Computed values

With r²SCAN, we obtain for Nd2RhGe6 (Amm2) a calculated density of 7.25 g/cm³, a signed distance to the hull of all other phases (positive above) of 81 meV/atom and a DOS at the Fermi level of 0.37 per eV per atom.

Calculations on RaPd2P2 (I4/mmm) with r²SCAN yield a calculated density of 7.56 g/cm³, a signed distance to the hull of all other phases (positive above) of 37 meV/atom, a cohesion energy of 4.09 eV per atom and a DOS at the Fermi level of 0.40 per eV per atom.

Calculations on ilmenite-type magnesium metagermanate (R-3) with r²SCAN yield a calculated density of 4.96 g/cm³, a signed distance to the hull of all other phases (positive above) of 9 meV/atom and a cohesion energy of 5.16 eV per atom. In experiments on it, the density is 4.97 g/cm³ (ilmenite).

Calculations on KLa3Sb2 (P4/nmm) with GGA-PBE yield a calculated density of 5.35 g/cm³, a signed distance to the hull of all other phases (positive above) of 138 meV/atom, a cohesion energy of 3.91 eV per atom and a DOS at the Fermi level of 0.90 per eV per atom.

Calculations on CeNiGa2 (Cmcm) with r²SCAN yield a calculated density of 7.56 g/cm³, a signed distance to the hull of all other phases (positive above) of 33 meV/atom, a cohesion energy of 4.19 eV per atom and a DOS at the Fermi level of 0.77 per eV per atom.

Calculations on Th3O2N2F2 (P-3m1) with vdW-DF3-opt2 yield a calculated density of 9.39 g/cm³ and a signed distance to the hull of all other phases (positive above) of 116 meV/atom.

With GGA-PBEsol, we obtain for ScPt2Si2 (C2/m) a calculated density of 10.02 g/cm³ and a DOS at the Fermi level of 0.32 per eV per atom.

Calculations on Nb5AuSb2 (P-4m2) with GGA-PBEsol yield a calculated density of 10.34 g/cm³ and a DOS at the Fermi level of 0.61 per eV per atom.

With r²SCAN, we obtain for SrPdGa (Pnma) a calculated density of 6.54 g/cm³, a signed distance to the hull of all other phases (positive above) of 43 meV/atom, a cohesion energy of 3.59 eV per atom and a DOS at the Fermi level of 0.62 per eV per atom.

With r²SCAN, we obtain for rock-salt strontium monoxide a calculated density of 5.01 g/cm³, a signed distance to the hull of all other phases (positive above) of -830 meV/atom and a cohesion energy of 5.29 eV per atom. In experiments on SrO (Fm-3m), the density is 5.1 g/cm³ (rock-salt) and the cohesive energy is 240 kcal/mol.

With r2SCAN+rVV10, we obtain for Hf(HPO3)2 (P-3) a calculated density of 4.19 g/cm³, a signed distance to the hull of all other phases (positive above) of -20 meV/atom and a cohesion energy of 5.59 eV per atom.

With r2SCAN+rVV10, we obtain for LaGeTe (I4/mmm) a calculated density of 6.62 g/cm³, a signed distance to the hull of all other phases (positive above) of 208 meV/atom, a cohesion energy of 4.70 eV per atom and a DOS at the Fermi level of 0.71 per eV per atom.